Computed values

Ru(0001) with hcp-site O at one-quarter-monolayer coverage in a (2×2) arrangement, band of the skeletal bend at N bonded to two C and two Ru (the higher in wavenumber of 2 such; one mode per cell) at the reacting site after the step SiMe3(NMe2) → SiMe3* + NMe2*, 1.0 nm² cell by PBEsol (remark: such values missed their lab check in r2SCAN+rVV10; the product may have lower forms) => harmonic wavenumber 537 cm-1
hydroxylated (0001) surface of α-Al2O3 at a bridging OH coverage of 15.3 nm⁻², band of the O-H stretch of hydrogen-bonded OH bonded to two Al (the higher in wavenumber of 2 such; one mode per cell) at the reacting site after the step O-SiMe3* + ZnEt2 → O-ZnEt* + SiMe3Et (earlier: SiMe3(NMe2) binds at O-H and loses NMe2 as HNMe2), 1.4 nm² cell by r2SCAN+rVV10 (remark: not checked against measurements; the product may have lower forms) => infrared intensity (per cell, field normal to the surface) 1.1 km/mol
gas-phase abstraction Ru(MeCp)2 + NH2 → Ru(cyclo[C(CH2)CHCHCHCH])(MeCp) + NH3 by ωB97M-V//ωB97X-D3(BJ) (remark: this method missed its lab check on transition metals' reaction enthalpies) => reaction enthalpy at 298 K -56.9 kJ/mol, Gibbs energy of reaction at 100 °C and 1 bar -59.2 kJ/mol, Gibbs energy of reaction at 200 °C and 1 bar -59.9 kJ/mol, Gibbs energy of reaction at 300 °C and 1 bar -60.6 kJ/mol, Gibbs energy of reaction at 400 °C and 1 bar -61.4 kJ/mol
aqueous cleavage of the Ge-H bond of Ge(GeH3)3-H (a cluster model of germanium) by acid hydrolysis with H3O⁺, 3 further explicit waters, etchant at 1 mol/L, direct path with no adduct by ωB97M-V/SMD//B3LYP-D4 (remark: this method missed its lab check) => Gibbs energy of the reactant complex relative to the separated reactants (25 °C) 35.6 kJ/mol, Gibbs energy of the transition state relative to the separated reactants (Ge-O forms, Ge-H breaks and 2 H transfers, 25 °C) 143.2 kJ/mol, Gibbs energy of the product complex relative to the separated reactants (25 °C) 29.5 kJ/mol
cubic Y2O3 [Ia-3], Si on Y's site next to a vacancy of O, charge +2, spin 1/2, on the Y site with 6 O at a mean 2.28 Å, about C1 symmetry, nucleus: Y with 5 O at 2.20 to 2.51 Å, 4.01 Å from the atom with the most spin by r2SCAN on HSE06 geometries => net spin on the atom (in its Voronoi cell) 0.187 electrons
gas-phase ligand exchange Cu(P(CH3)3)(acac) + SiH3N(CH3)2 → Cu(N(CH3)2)(P(CH3)3) + SiH3OC(CH3)(CHC(CH3)(O)), acac: acetylacetonate by r2SCAN-D4//ωB97X-D3(BJ) (remark: not checked against measurements; the saddle lies below the separated products) => activation enthalpy at 298 K (from separated reactants, singlet path) 28.0 kJ/mol
cubic BAs, vacancy–Si defect pair (V(B)–Si(B)), charge -2, atom: Si with 4 As at 2.26 to 2.30 Å, part of the defect by r2SCAN ΔSCF (remark: such values missed their lab check; one k-point can split like atoms by about 0.3 eV; the frozen core may make Si's shifts 10 to 20% too large) => core-level Si 2p binding-energy shift (relative to Si on B's site at charge +1) -1.39 eV, initial-state part of the Si 2p shift (relative to Si on B's site at charge +1) -1.35 eV, final-state (screening) part of the Si 2p shift (relative to Si on B's site at charge +1) -0.04 eV
SiCl4* → SiCl3* + Cl* on CsCl-type RuSi(110), Ru/Si termination, 2.1 C(CH2)3 per nm² precoverage, 0.97 nm² cell, tmm: trimethylenemethane by RPBE//rev-vdW-DF2 (remark: DFT didn't follow the whole path) => energy of the transition state relative to the gas-phase reactant 1.48 eV
amorphous In-Zn oxide (In:Zn = 1:2), O atom (bonded to 1 In and 3 Zn; 2.90 Å from the defect) (the higher in coupling of 2 such) at an O vacancy holding two H (charge +2; as one H on metal and a hydroxyl; the missing O was bonded to 1 In and 3 Zn; nearest metals Zn at 1.9 Å, Zn at 2.0 Å, In at 2.2 Å, Zn at 2.2 Å and Zn at 2.8 Å) by r2SCAN (remark: such values missed their lab check; a learned potential made the glass) => quadrupole coupling C_Q of ¹⁷O -1.30 MHz, field-gradient asymmetry η 0.18
zinc-blende ZnS [F-43m], vacancy–Ag defect pair (V(S)–Ag(Zn)), charge -1, atom: S with 3 Zn at 2.29 to 2.31 Å and 1 Ag at 2.75 Å, 2.2 Å from the defect by r2SCAN => Bader charge of S (ground state) -0.92 e, change in the Bader charge of S (from the perfect crystal) 0.02 e
initially bare Cu(100), after adsorbing 23.7 F per nm², removal of one surface atom as Cu(g), 1.01 nm² cell by RPBE//r2SCAN+rVV10 (remark: not checked against measurements; a rebuilt layer, which a real surface needn't reach; an upper bound) => removal energy (at the easiest site found, with any ligands taken from the surface) 3.01 eV
cleavage of the Si–H bond in the Si(SiH3)3–H cluster model of silicon by F⁻ in aqueous solution, 6 further explicit waters, etchant at 1 mol/L, an alternative to the lowest path found, direct path with no adduct by r2SCAN-D4/SMD//B3LYP-D4 (remark: this method missed its lab check) => Gibbs energy barrier at 25 °C (largest rise from the reactants or any minimum reached first) 116.6 kJ/mol
Si2Cl6* dissociation to SiCl2SiCl3* and Cl* on N(CH3)2-precovered (3.7 nm⁻²), Si-terminated C54-TiSi2(111), 1.36 nm² cell by harmonic transition-state theory on r2SCAN+rVV10//rev-vdW-DF2 (remark: the same calculation in rev-vdW-DF2 missed its lab check on clean surfaces' barriers; the barrier may be too low, as DFT didn't follow the whole path; may be too fast, as any rise to the separated fragments isn't counted) => log10 of the forward rate constant in s⁻¹ (200 °C) 2.0, log10 of the forward rate constant in s⁻¹ (300 °C) 4.0, log10 of the forward rate constant in s⁻¹ (400 °C) 5.4, log10 of the reaction probability per collision from the gas (300 °C, if the layer doesn't block it) -8.8
Si(110):H (1 H on each outermost Si), recoil ejection of H from the surface, kick 50° from the outward normal at a random open azimuth to the H atom, which has 1 H-Si bond to the surface and is outermost, 1.25 nm² cell at 0 K, one trajectory after a recoil of 4.133 eV by r2SCAN molecular dynamics => greatest force pulling the H back 2.42 eV/Å, rise of the H at the greatest force 0.49 Å, angle of its flight from the normal (as the H comes clear) 85 degrees, kinetic energy of its lateral motion (as the H comes clear) 0.54 eV, kinetic energy of the slab (as the H comes clear) 0.05 eV, largest displacement in the slab (as the H comes clear) 0.09 Å
hydroxylated m-HfO2(-111) slab with 2.3 singly coordinated and 2.3 bridge-bonded OH groups per nm² of surface, O atom (in C9H21O3Ti; bonded to C and Ti) of the adsorbed product of the step O-H* + Ti(OiPr)4 → O-Ti(OiPr)3* + iPrOH, coverage 0.76 per nm² by HSE06 ΔSCF on r2SCAN+rVV10 geometries (remark: not checked against measurements; the product may have lower forms) => core-level O 1s binding-energy shift (relative to O bonded to C and Ti in gaseous Ti(OiPr)4) -0.07 eV
antipolar orthorhombic (Pbca) ZrO2 doped with 6.25 cat.% Ba, charge-compensated by oxygen vacancies on 3.12% of the O sites, clamped to the polar phase's (111) plane at -2% biaxial strain, in its own lowest orientation, one quasi-random Zr30Ba2O62 cell by r2SCAN (remark: not checked against measurements) => shortest edge of the pseudocubic cell 5.018 Å, middle edge of the pseudocubic cell 5.141 Å, longest edge of the pseudocubic cell 5.291 Å
GaAs, Te–Ga defect pair (Te(As)–Ga(As)), charge 0, spin 1/2, about Cs symmetry, nucleus: As with 4 Ga at 2.45 to 2.46 Å, 4.1 Å from the atom with the most spin, mean of 2 alike by PBEsol on HSE06 geometries => quadrupole coupling eQVzz/h of ⁷⁵As 10.9 MHz, net spin on the atom (in its Voronoi cell) 0.036 electrons
SiO2 on Si0.75Ge0.25(001) strained to Si, Si atom (bonded to 4 Si at 2.35 to 2.37 Å; 2.4 Å from the defect's centre; 2.0 Å into the Si0.75Ge0.25 from the interface) at a Si vacancy (charge -1; spin moment 1 μB; 3.4 Å into the Si0.75Ge0.25 from the interface) in a stack by HSE06 (remark: one small model of the interface; the alloy is an ordered stand-in; atoms move off their sites; a bond of the stack has broken; the defect has rebonded away from its first site) => intrinsic-atomic-orbital (IAO) charge of Si (ground state) -0.17 e
Ir(111)-(2×2)-O (θ = 1/4, fcc sites), surface Ir atom (bonded to 9 Ir, and to Br of the adsorbate; 1.2 Å below the adsorbate-free surface's top heavy atom; one of 5 alike) beside reacted TiBr4 (split into Br3Ti (on Ir and O) and Br (on Ir)), coverage 0.98 per nm² by PBEsol ΔSCF on r2SCAN+rVV10 geometries (remark: its lab check passed, but had no case like this; other products may be lower) => core-level Ir 4f7/2 binding energy (from the Fermi level, calibrated to one measured line) 60.50 eV, core-level Ir 4f7/2 binding-energy shift (relative to the substrate's own line) -0.31 eV
R-stacked bilayer MoS2 sliding from the AbA BcB to the AbA CaC configuration, at +4% biaxial strain, sites lettered from the bottom, anions in capitals by optB86b-vdW (remark: not checked against measurements) => peak interlayer shear stress 514 MPa
an N dangling bond (backed by three Ga) with added H near the interface of Si3N4 on the polar faces of GaN, 1.1 Å into the GaN from interface 2, the N face, (000-1), of GaN against Si3N4 by HSE06 (remark: one site in one model; a lower structure may be missing; not checked against measurements) => passivation reaction energy (negative if exothermic) exchanging atoms with H2 molecules (Fermi level at mid-gap of GaN) -2.40 eV
monoclinic ZrO2 [P21/c], W dopant on a Zr site (W(Zr)), charge 0, spin 1, about C1 symmetry, nucleus: Zr with 7 O at 2.05 to 2.28 Å, 3.44 Å from the atom with the most spin by DD-PBE0 on HSE06 geometries (remark: hardly checked against measurements for such a metal; the isotropic part lacks core polarization) => axial ⁹¹Zr hyperfine coupling b (A∥ = a + 2b) -0.38 MHz
Cd-doped InAlP2 (P-4m2, 1.4×10²¹ cm⁻³, 12.5% of Al sites substituted), ordered alloy, periodic array of neutral dopants, at the undoped r2SCAN lattice by r2SCAN (remark: not checked against measurements) => mean linear lattice strain if the cell were freed 0.443 %, lattice strain along c if the cell were freed 0.250 %, lattice strain perpendicular to c if the cell were freed 0.540 %, linear lattice strain per dopant density 3.26 Å³, theoretical change in the band gap from the dopants' lattice strain alone 0.033 eV
amorphous gallium zinc oxide with an atomic Ga:Zn ratio of 1:1, O atom (bonded to 2 Ga and 1 Zn at 1.80 to 1.95 Å), defect-free, quenched sample 3 by LAK on r2SCAN geometries (remark: such values missed their lab check; a learned potential made the glass) => quadrupole coupling C_Q of ¹⁷O 4.77 MHz